Calculations on CsBiS2 (R-3m, #166) with MACE-MPA-0 (machine-learned potential) (remark: without LO-TO splitting) yield a highest zone-center phonon frequency of 232 cm⁻¹. Calculations on ScZnNiIn (F-43m, #216) with hybrid DFT (HSE06) (remark: without LO-TO splitting) yield a highest zone-center phonon frequency of 239 cm⁻¹.